First-principles data

Compound, System, Method, Remark, Stable charge with the Fermi level at the VBM of amorphous In2O3 [e]
O-deficient site (V_O) with added S close to the a-HfO2/a-In2O3 interface, 1.0 Å into the a-HfO2 from interface 1, HISS, one site in one model; shallow levels aren't counted; includes a wider rearrangement of the stack; a more oxidized form may be more stable; a charge that is stable in HSE06 wasn't tried in r2SCAN; its depth differs with its charge, 6